Computed values

Iridium replacing scandium in bixbyite scandium oxide (on the 8a site with 6 O neighbours at a mean 2.12 Å) was studied in DD-RSH-CAM, where its most positive stable charge state equals 3 e and its lowest thermodynamically stable charge state equals -4 e.